Computed values

- alpha-strontium cyanamide in Pnma, Se(N) (site 1 of 2), 1/16 substitution: WC (remark: doubtful) calculated maximum gap around the Fermi energy 1.249 eV
- NbWMo2Se8 in Cm, neutral H interstitial, 24-atom cell: rVV10 DOS near E_F (about ±0.4 eV) 0.372 states/eV per atom
- GaOTi3 in Cmcm, Zr(Ti) (site 2 of 2), 1/18 substitution: hybrid DFT (HSE06) DOS near E_F (about ±0.4 eV) 0.464 states/eV per atom
- La2Pt4AuSn3 in P-4m2, neutral H interstitial, 30-atom cell, from the pure elements: DFT (r2SCAN) (remark: doubtful: it includes the strain energy of another functional's geometry) E_f 0.13 eV
- Mg2PdSr in Cmcm, La(Sr), 1/8 substitution: r2SCAN+SOC DOS near E_F (about ±0.4 eV) 0.543 states/eV per atom
- LaO6OsRa2(110) slab in Fm-3m, 6.1 Å slab: PBEsol+SOC (remark: not the ground state) E_vac − E_VBM 2.74 eV
- InGaZnO4 (IGZO) in R3m, Fe(Ga), 1/7 substitution: hybrid DFT (HSE06) calculated maximum gap around the Fermi energy 2.774 eV, calculated energy gap between occupied and unoccupied states 2.774 eV, net spin magnetic moment per cell 5 Bohr magnetons, maximum spin magnetic moment on a single atom 4.083 Bohr magnetons [experimental value: undoped InGaZnO4 (R-3m): band gap = 3.5 eV (single crystal)]
- Y2IrAuC in P4/mmm: DFT-PBEsol bulk modulus B_0 134 GPa
- Li2H8AsPC2O6 in P21: rVV10 energy of mixing ΔE_mix (reference states: LiH4PCO3 and LiH4AsCO3, both in space group P21/c) 0.816 meV per atom
- SrIrZnO5 in C2/c, neutral O vacancy (site 2 of 3), 32-atom cell: DFT (r2SCAN) (remark: doubtful) average nearest-neighbor outward relaxation at the defect site 0.238 Å, maximum displacement of a host atom from its unrelaxed position 0.437 Å
- Ba2S3Y, film, in (010) orientation,, slab thickness of about 13 Å, indexed in the ordered cell, S atoms nearest the surface replaced with O: hybrid DFT (HSE06) calculated band gap 0.00 eV
- MoS2TaTe2 in Pm, neutral Mo(i), 24-atom supercell, referenced to the pure elements: PET-OMAD-S (machine-learned potential) (remark: doubtful: it includes the strain energy of another functional's geometry) E_f 1.55 eV
- Al2CaNi3 in P6/mmm, neutral V(Ca), 36-atom supercell, referenced to the pure elements: BEEF-vdW (remark: doubtful: it includes the strain energy of another functional's geometry) E_f 2.15 eV
- ordered Ta0.25Nb0.75Ru3 in Im-3m: PET-MAD-S 1.6 (machine-learned potential) E_f -0.16 eV/atom
- Ge3V2Zr3 in P63/mcm: DFT-PBEsol DOS near E_F (about ±0.4 eV) 0.661 states/eV per atom
- Co2La3Ni4(010) slab in C2/m, 4.0 Å slab: r2SCAN+rVV10 electron work function 3.23 eV
- Rh6Al2B in Fm-3m, In substituting for Al, 1 in 8: OFR2 DOS near E_F (about ±0.4 eV) 0.755 states/eV per atom
- ordered Zr0.5Ti0.5Se2 in P2/m, Ta(Ti), 1/4 substitution: r2SCAN+D3(BJ) DOS near E_F (about ±0.4 eV) 0.332 states/eV per atom
- C5MoTa2Zr2(010) slab in Imm2, 6.8 Å slab: vdW-DF3-opt1 DOS near E_F (about ±0.2 eV) 0.353 states/eV per atom
- Al2GaInP4 in R3m, neutral V(Ga), 32-atom supercell, referenced to the pure elements: DFT (LDA) (remark: doubtful: it includes the strain energy of another functional's geometry) E_f 4.35 eV
- SSe3V5 in Cm: DFT (r2SCAN) DOS near E_F (about ±0.4 eV) 0.670 states/eV per atom, energy of mixing ΔE_mix (reference states: V5Se4 and V5S4, both in space group I4/m) 4.752 meV per atom
- ScZrRuCo in P4mm, (110) surface, 9.0 Å film: mBEEF magnetic moment 0.18 μB per atom
- pyrite-type GeN2 in Pa-3, O(N), 1/16 substitution: SCAN net spin magnetic moment per cell 1 Bohr magnetons, maximum spin magnetic moment on a single atom 0.563 Bohr magnetons
- Cu2PdSc2 in P4/mbm, Nb(Sc), 1/12 substitution: hybrid DFT (HSE06) energy of substitution 1.53 eV